r²SCAN predicts that the 197Au nuclear gamma resonance (NGR) spectrum of AuCd2Li2 [C2/m, #12] has an Au quadrupole splitting of 0.99 mm/s, a principal component of the electric field gradient at the gold site of 9.35 ×10²¹ V/m² and a η_Q(Au) of 0.00.
r²SCAN predicts that CaInMgPt [Cmc2_1, #36] has a principal component of the electric field gradient at the platinum site of 21.4 ×10²¹ V/m² and a η_Q(Pt) of 0.65.
r²SCAN gives the 197Au nuclear gamma resonance (NGR) spectrum of Au2BiIn [Pmmn, #59] an Au quadrupole splitting of -1.79 mm/s, a principal component of the electric field gradient at the gold site of -16.8 ×10²¹ V/m² and a η_Q(Au) of 0.03.
r²SCAN predicts that the 197Au nuclear gamma resonance (NGR) spectrum of Au2Pd2Pt [R-3m, #166] has an Au quadrupole splitting of 0.32 mm/s, a principal component of the electric field gradient at the gold site of 3.04 ×10²¹ V/m² and a η_Q(Au) of 0.00.
r2SCAN + spin-orbit coupling predicts that Co5Ru [Amm2, #38] has an anisotropy constant K of 0.13 MJ/m³ and an E_MCA of 0.011 meV per magnetic atom.
r2SCAN + spin-orbit coupling gives Fe3GeSn [R-3m, #166] a m_L(Fe) with spins along the c direction of 0.057 μB, a m_L(Sn) with spins along the c direction of 0.005 μB, a Fe orbital magnetic moment (spin quantization axis along a) of 0.062 μB and a Sn orbital magnetic moment (spin quantization axis along a) of -0.001 μB.
HSE06 + spin-orbit coupling predicts that hole transport in Ba4InO8Sb [Cmmm, #65] has a Seebeck coefficient at 900 K and a carrier concentration of 1e+18 cm⁻³ of 808 μV K⁻¹, a Seebeck coefficient at 900 K and a carrier concentration of 1e+19 cm⁻³ of 610 μV K⁻¹, a Seebeck coefficient at 900 K and a carrier concentration of 1e+20 cm⁻³ of 413 μV K⁻¹ and a Seebeck coefficient at 900 K and a carrier concentration of 1e+21 cm⁻³ of 224 μV K⁻¹.
r²SCAN predicts that TaVC2 [R-3m] (remark: The state that began with all its spins parallel has lost its moments, and lies 11 meV per spin above this order in r2SCAN, which is far less than parallel spins do in the model. So its spins don't follow the model, and none of these values can be relied on) has a Néel temperature of 119 K, a T_MF of 162 K, a Weiss temperature of -48 K, a width of the magnon spectrum of 211 meV, a maximum magnon velocity of 98 km/s and a min. magnon speed of 32 km/s.